Simulation summary

formula & system & method & remark & result \\
\hline
RhCl(ads) → Rh(ads) + Cl(ads) on O-covered Rh(211) (7.5 O atoms/nm²) & lateral cell area: 1.07 nm² & harmonic transition-state theory on RPBE//rev-vdW-DF2 & the barrier may be far too high, as the path may not begin at the reactant's lowest pose; the surface itself rearranges; the layer rearranges into a higher form than its reference, and a lower one may exist & log10 of the reverse rate constant in s⁻¹ at 300 °C, per site at unit coverages 9.0 \\
the reaction NbBr2* → NbBr* + Br* on Si-terminated NbSi2(10-12) & - & harmonic transition-state theory on rev-vdW-DF2 & this method missed its lab check on barriers & log10 of the reverse rate constant in s⁻¹ at 300 °C, per site at unit coverages 9.0 \\
splitting off of C from adsorbed CHC, leaving adsorbed CH, on Si-terminated tetragonal MoSi$_2$(112) & - & harmonic transition-state theory on optB88-vdW//rev-vdW-DF2 & the same calculation in rev-vdW-DF2 missed its lab check on barriers; the surface itself rearranges; a much lower path may exist & log10 of the reverse rate constant in s⁻¹ at 300 °C, per site at unit coverages 0.1 \\
reaction Al(C2H5)2(Cp)* → Al(C2H5)(Cp)* + C2H5* on Al/Ni-terminated NiAl(110) & - & harmonic transition-state theory on RPBE//rev-vdW-DF2 & - & log10 of the reverse rate constant in s⁻¹ at 300 °C, per site at unit coverages 8.3; reactive sticking coefficient at 300 °C (log10) -11.7 \\
F* + Si$_3$H$_8$* → HF* + SiH$_3$SiH$_2$SiH$_2$* on Si-terminated Mo$_3$Si(110) & - & harmonic transition-state theory on optB88-vdW//rev-vdW-DF2 & the same calculation in rev-vdW-DF2 missed its lab check on barriers; an adsorbate has partly split & log10 of the reverse rate constant in s⁻¹ at 300 °C, per site at unit coverages 7.8 \\
reaction Ru(acac)* + O* → Ru* + CH3C(O)2CHC(CH3)O* on Ru(10-11) & acac: acetylacetonate & harmonic transition-state theory on r2SCAN+rVV10//rev-vdW-DF2 & the same calculation in rev-vdW-DF2 missed its lab check on barriers; the saddle is only one stage's, and another may be higher; the barrier may be too low, as DFT didn't follow the whole path; DFT didn't follow the whole path; the saddle is mainly another motion than the bond's breaking & log10 of the reverse rate constant in s⁻¹ at 300 °C, per site at unit coverages 2.0 \\
the reaction Mo(NH2)Cl* → Mo(NH)Cl* + H* on Mo/N-terminated β-Mo2N(001) & - & harmonic transition-state theory on r2SCAN+rVV10//rev-vdW-DF2 & the same calculation in rev-vdW-DF2 missed its lab check on barriers & log10 of the reverse rate constant in s⁻¹ at 300 °C, per site at unit coverages 1.4 \\
reaction Mo(PhEt)2* → Mo(cyclo[C(CHCH3)CHCHCHCHCH])(PhEt)* + H* on Mo(110) precovered with 9.1 O per nm² & 1.75 nm² cell, PhEt: ethylbenzene & harmonic transition-state theory on optB88-vdW//rev-vdW-DF2 & the same calculation in rev-vdW-DF2 missed its lab check on clean surfaces' barriers & log10 of the reverse rate constant in s⁻¹ at 300 °C, per site at unit coverages -6.3 \\
dissociation of adsorbed CH into adsorbed C and H atoms on the Ni/Si-terminated NiSi(111) surface & - & harmonic transition-state theory on r2SCAN+rVV10//rev-vdW-DF2 & the same calculation in rev-vdW-DF2 missed its lab check on barriers; the surface itself rearranges & log10 of the reverse rate constant in s⁻¹ at 300 °C, per site at unit coverages -0.4 \\
SiBr* → Br* + Si* on the Si-terminated C54-TiSi$_2$(111) surface & - & harmonic transition-state theory on RPBE//rev-vdW-DF2 & the surface itself rearranges & log10 of the reverse rate constant in s⁻¹ at 300 °C, per site at unit coverages 9.4 \\
reaction Hf(N(CH3)2)3(NH2)* → Hf(N(CH3)2)3* + NH2* on Hf/N-terminated HfN(100) & - & harmonic transition-state theory on rev-vdW-DF2 & this method missed its lab check on barriers; the program warned about an electronic state & log10 of the reverse rate constant in s⁻¹ at 300 °C, per site at unit coverages 9.9 \\
reaction CHC* → CH* + C* on Al/Sc-terminated Al3Sc(111) precovered with 13.8 N per nm² & lateral cell area: 1.16 nm² & harmonic transition-state theory on optB88-vdW//rev-vdW-DF2 & the same calculation in rev-vdW-DF2 missed its lab check on clean surfaces' barriers; the surface itself rearranges; the layer rearranges into a higher form than its reference, and a lower one may exist; an adsorbed state may be short-lived; an adsorbed atom has sunk below the surface; the layer has a lower arrangement that the search missed; the barrier may be too high, as the path starts above the reactants' lowest state; counts from the reactant's rearranged layer; the top may be too high, as its layer is in a higher form than the reactant's; the layer is metastable & log10 of the reverse rate constant in s⁻¹ at 300 °C, per site at unit coverages -9.4 \\